DFT results

Formula	Symmetry	Functional	Mixing enthalpy with respect to P42/m PtS and P42/m PtSe [meV/atom]
tetragonal ordered PtSe$_{0.5}$S$_{0.5}$	P4$_{2}$, #77	HSE06	33.02